Simulation summary

HSE06 gives the (001) surface of ordered Zr0.5Ti0.5O2 in P2/c (d_slab = 12.7 Å) a VBM depth below vacuum of 7.08 eV.